DFT results

At the r2SCAN+rVV10 shifted to the HSE06 gap level, C12H14N2O4Zn (P-1, #2) shows a 589 nm refractive index along an indicatrix axis inclined at 31° to a of 1.54, a n(589 nm) at 39° from the b axis of 1.91 and a 589 nm refractive index along an indicatrix axis inclined at 59° to a of 2.59. According to DFT (r2SCAN), ZrAl4C4 (P-3m1, #164) has a zirconium 4d density of states at the Fermi energy per eV per zirconium atom of 0.17, an aluminum 3p density of states at the Fermi energy per eV per aluminum atom of 0.011 and a carbon 2p density of states at the Fermi energy per eV per carbon atom of 0.24.